First-principles data

With rev-vdW-DF2, we obtain for atomic H adsorbed on Ru(0001) precovered with 10.1 O per nm² (1.59 nm² cell) a nearest surface Ru distance from adsorbate H of 1.89 angstrom.